Computed values

Ga$_{3}$RuBa in Cm, no. 8 by r²SCAN → number of 4p electrons per gallium atom in filled states 2.2, centre of gravity of the occupied Ga 4p states with respect to the Fermi energy -2.74 eV
Sr2NiPd4Sb3 in P-4m2 by r²SCAN → number of 3d electrons per nickel atom in filled states 8.8, centre of gravity of the occupied Ni 3d states with respect to the Fermi energy -1.62 eV, number of 4d electrons per palladium atom in filled states 9.4, centre of gravity of the occupied Pd 4d states with respect to the Fermi energy -3.29 eV, number of 5s electrons per antimony atom in filled states 1.6, centre of gravity of the occupied Sb 5s states with respect to the Fermi energy -9.88 eV